Computed values

## Cu (space group Fm3̄m), [112̄]-oriented open step edge on the (111) face, unreconstructed, one layer high, from the vicinal (243) surface with terraces 7.6 Å wide
r2SCAN+rVV10 on rescaled PBEsol geometries results
remark: such dipoles came out smaller than the few measured ones
step-induced dipole moment μ per edge repeat (μ > 0 lowers the work function): 0.315 D